Calculated properties

According to r2SCAN with semicore states, an O atom (bonded to 1 In and 3 Zn at 1.92 to 2.06 Å) in amorphous InGaZnO4 of low density (5.53 g/cm³) (defect-free, quenched sample 6) (remark: such values missed their lab check; a learned potential made the glass; the sign means little, as η is near 1) has an oxygen-17 quadrupolar coupling C_Q of -2.01 MHz.